Computed values

Calculations on an O atom (bonded to 3 In and 1 Zn at 2.14 to 2.41 Å) in amorphous In-Zn-O with In:Zn = 1:1 (defect-free, melt-quenched sample 3) with HSE06 on r2SCAN geometries (remark: such values missed their lab check; a learned potential made the glass) yield a NQCC C_Q for ¹⁷O of 4.10 MHz.

Calculations on an O atom (bonded to 1 In and 2 Ga at 1.81 to 2.31 Å) in amorphous In-Ga oxide (In:Ga = 3:1) (defect-free, quenched sample 3) with HSE06 on r2SCAN geometries (remark: such values missed their lab check; a learned potential made the glass) yield a NQCC C_Q for ¹⁷O of 6.27 MHz.

With HSE06 on r2SCAN geometries, we obtain for an O atom (bonded to 2 Ga and 1 Zn; 3.71 Å from the defect) at interstitial H (charge +1; as a hydroxyl; nearest metals Ga at 2.4 Å, In at 2.7 Å, Ga at 3.3 Å, Zn at 3.5 Å and Ga at 3.7 Å) in amorphous InGaZnO4 with a low mass density of 4.75 g cm⁻³ (remark: such values missed their lab check; a learned potential made the glass) a NQCC C_Q for ¹⁷O of 5.39 MHz.

With HSE06 on r2SCAN geometries, we obtain for an O atom (bonded to 3 In and 1 Zn; 2.67 Å from the defect) at interstitial H (charge -1; as H on metal; nearest metals Zn at 1.6 Å, In at 1.8 Å, In at 3.2 Å, In at 3.4 Å and Ga at 3.5 Å) in amorphous In-Ga-Zn oxide (In:Ga:Zn = 2:1:1) (remark: such values missed their lab check; a learned potential made the glass; usually not the lowest form at this charge; includes a lasting rearrangement of the glass) a NQCC C_Q for ¹⁷O of 5.39 MHz.

Calculations on an O atom (neighbours In at 2.10 Å (which has 5 O), In at 2.13 Å (5 O), In at 2.14 Å (5 O), Zn at 2.41 Å (5 O); 2.88 Å from the defect) at an O vacancy holding one H (charge +1; as H on metal; the missing O was bonded to 4 In; nearest metals In at 2.0 Å, In at 2.2 Å, In at 2.8 Å, In at 3.0 Å and In at 3.6 Å) in amorphous In-Zn-O with In:Zn = 5:1 with HSE06 on r2SCAN geometries (remark: such values missed their lab check; a learned potential made the glass) yield a NQCC C_Q for ¹⁷O of 5.69 MHz and an asymmetry parameter of the nuclear quadrupole interaction of 0.54.

Calculations on an O atom (bonded to 1 Ga and 3 Zn; 2.66 Å from the defect) at interstitial H (charge -1; as H on metal; nearest metals Zn at 1.8 Å, In at 1.9 Å, Zn at 2.5 Å, In at 2.7 Å and Ga at 3.3 Å) in amorphous oxide with a metal composition of In:Ga:Zn = 3:1:2 with r2SCAN meta-GGA (remark: such values missed their lab check; a learned potential made the glass; usually not the lowest form at this charge; includes a lasting rearrangement of the glass) yield a NQCC C_Q for ¹⁷O of -2.37 MHz and an asymmetry parameter of the nuclear quadrupole interaction of 0.57.

With LAK on r2SCAN geometries, we obtain for an O atom (bonded to 2 In, 1 Ga and 1 Zn; 3.51 Å from the defect) at interstitial H (charge -1; as a hydroxyl; nearest metals In at 2.3 Å, Zn at 2.4 Å, In at 2.6 Å, In at 2.7 Å and In at 3.4 Å) in amorphous oxide with a metal composition of In:Ga:Zn = 4:1:1 (remark: such values missed their lab check; a learned potential made the glass; it may ionize in a larger cell; metals trap two of the electrons, and in HSE06 such forms are almost never as stable as charge +1; includes a lasting rearrangement of the glass) a NQCC C_Q for ¹⁷O of 2.93 MHz.

Calculations on an O atom (bonded to 2 In and 1 Zn at 2.01 to 2.10 Å) in amorphous oxide with a metal composition of In:Ga:Zn = 3:2:1 (defect-free, melt-quenched sample 2) with HSE06 on r2SCAN geometries (remark: such values missed their lab check; a learned potential made the glass) yield a NQCC C_Q for ¹⁷O of 4.33 MHz.

With HSE06 on r2SCAN geometries, we obtain for an O atom (bonded to 3 Ga; 3.57 Å from the defect) at an O vacancy (charge +2; the missing O was bonded to 3 Ga; nearest metals Ga at 2.3 Å, Ga at 2.4 Å, Ga at 2.7 Å, Ga at 3.0 Å and Ga at 3.3 Å) in non-crystalline Ga2O3 (remark: such values missed their lab check; a learned potential made the glass) a NQCC C_Q for ¹⁷O of 6.39 MHz.

With HSE06 on r2SCAN geometries, we obtain for an O atom (bonded to 3 Ga; 3.47 Å from the defect) at interstitial H (charge -1; as a hydroxyl; nearest metals Ga at 2.7 Å, In at 2.7 Å, In at 2.8 Å, In at 2.9 Å and In at 3.1 Å) in amorphous oxide with a metal composition of In:Ga:Zn = 2:2:1 (remark: such values missed their lab check; a learned potential made the glass; metals trap two of the electrons, and in HSE06 such forms are almost never as stable as charge +1) a NQCC C_Q for ¹⁷O of 3.78 MHz.

Calculations on an O atom (bonded to 1 In and 2 Ga; 3.91 Å from the defect) at interstitial H (charge -1; as H on metal; nearest metals Ga at 1.5 Å, Ga at 2.2 Å, Ga at 2.8 Å, Ga at 3.1 Å and Ga at 3.7 Å) in amorphous In-Ga oxide (In:Ga = 1:2) with r2SCAN meta-GGA (remark: such values missed their lab check; a learned potential made the glass; usually not the lowest form at this charge; includes a lasting rearrangement of the glass) yield a NQCC C_Q for ¹⁷O of 4.65 MHz and an asymmetry parameter of the nuclear quadrupole interaction of 0.28.

Calculations on an O atom (bonded to 2 Ga and 1 Zn; 3.96 Å from the defect) at interstitial H (charge -1; as a hydroxyl; nearest metals Ga at 2.4 Å, Zn at 2.4 Å, Ga at 2.7 Å, Ga at 2.9 Å and Ga at 2.9 Å) in amorphous Ga-Zn oxide (Ga:Zn = 2:1) with LAK on r2SCAN geometries (remark: such values missed their lab check; a learned potential made the glass; metals trap two of the electrons, and in HSE06 such forms are almost never as stable as charge +1; includes a lasting rearrangement of the glass) yield a NQCC C_Q for ¹⁷O of 3.42 MHz.